Simulation summary

Formula & Space group & System & Theory & Theoretical band gap E$_g$ [eV] \\
\hline
Sn$_3$Br$_4$I$_2$ & P$\bar{3}$m1 & biaxial ε$_∥$ = -2%, (0001) plane & ωB97X & 6.45 \\
Ba$_2$BiVN$_4$ & P4mm & P = 16 GPa & rSCAN & 0.00 \\
CaYPd$_2$Sn$_2$ & P$\bar{3}$m1 & - & DFT-HSE06 & 0.00 \\
Au$_2$CuAlTe$_4$ & Aem2 & P = 1.5 GPa & HSE03 & 0.00 \\